DFT results

Task: estimate the r2SCAN result for PdZn2 in Fm-3m.
Answer: density of states N(E) averaged over approximately E_F ± 0.2 eV 0.296 states/eV per atom and average Fermi velocity 11.46 10⁵ m/s

Task: estimate the r2SCAN-L result for ZrRuIrSi2 in I-4m2, No. 119.
Answer: formation energy -0.8 eV atom⁻¹

Q: What does TPSS give for LaPdP in P-6m2?
A: The density of states N(E) averaged over approximately E_F ± 0.2 eV is 0.318 states/eV per atom and the average Fermi velocity is 3.475 10⁵ m/s.

Q: What does PBEsol give for YTi2N3 in I4/mmm (at 6 GPa)?
A: The mean atomic volume is 11 Å³/atom.

Q: What does HSE06 give for BaPtZn2Si in I4mm, No. 107?
A: The elastic constant C33 is 115.4 GPa, the elastic constant C44 is 35.89 GPa, the ν_H is 0.322, the polycrystalline longitudinal sound velocity is 3.766 km s⁻¹, the transverse sound velocity v_t of the polycrystalline aggregate is 1.931 km s⁻¹ and the Debye temperature from elastic wave velocities is 233.8 K.

Task: estimate the r2SCAN-L result for Cu2SiSe2Te in Imm2 (on the lattice of Cu2GeSe2Te).
Answer: calculated band gap 0.2 eV

Q: What does HSE06 give for Na2MnSnSe4 in I-4, No. 82 (remark: doubtful: it relaxed to a cell whose proportions differ from the given one's by over 8%)?
A: The conduction-band effective mass is 0.32 m0.

Q: What does PBEsol give for Ag2InAlSe4 in I-4, No. 82?
A: The incompressibility is 58 GPa.

Task: estimate the r2SCANh result for CaAg2Te2 in P-3m1, No. 164 (in the SrAg2Te2 lattice).
Answer: calculated minimum direct band gap 1.851 eV

Q: What does PET-OMat-S (machine-learned potential) give for Ba4Ga3Si5 in P3m1, No. 156?
A: The formation energy is -0.4 eV atom⁻¹.

Task: estimate the r2SCAN result for HfTeH2 in R3m, No. 160.
Answer: directional harmonic mean hole mass ⟨1/m_h*⟩⁻¹ 0.270 m0, G_Hill 64.06 GPa, Young's modulus (Voigt–Reuss–Hill average) 157.5 GPa, elastic constant C11 207.4 GPa and elastic constant C12 56.34 GPa

Q: What does PET-OMAD-S (machine-learned potential) give for Pt2SeS in Fmmm, No. 69?
A: The incompressibility is 119 GPa.

Q: What does HISS give for In2Sb2TeSe5 in Pm, No. 6?
A: The conduction-band effective mass is 0.16 m0.

Task: estimate the HSE06 result for Cu5InTe in P4/mmm.
Answer: formation energy 0.0 eV atom⁻¹

Q: What does LDA give for CdI2-type silicon disulfide ((0001) plane strained biaxially by +3%)?
A: The lowest optical phonon frequency at Γ (imaginary shown as negative) is 233.5 cm-1.

Q: What does MACE-MPA-0 (machine-learned potential) give for ZrTiTa2Ge2 in I4mm, No. 107?
A: The mean atomic volume is 18 Å³/atom.